Calculated properties

With GFN1-xTB (tight binding), we obtain for gallium aluminum arsenide (Ga3AlAs4) (Amm2) (shear strain of +6.75% between the [100] and [010] directions) an E(ε) − E(0) of 6.760 meV per atom and a τ_shear of 1.357 GPa.